DFT results

HfSSe in P3m1, #156 (at p = 4 GPa) was studied in r2SCAN+D3(BJ) (remark: without LO-TO splitting), where its top zone-centre optical mode equals 342 cm^-1.
Within r²SCAN, TaNbGe in Fmmm (-2% uniaxial strain along [001]) (remark: without LO-TO splitting) is found to have a top zone-centre optical mode of 314 cm^-1.
Within r2SCAN+D3(BJ), LaH₂I in R3̄m, #166 (+4.5% shear deformation between [112̄0] and [11̄00]) (remark: without LO-TO splitting) is found to have a top zone-centre optical mode of 1070 cm^-1.
Within rVV10, SnGeO₃ in R3̄, #148 (remark: without LO-TO splitting) is found to have a top zone-centre optical mode of 658 cm^-1.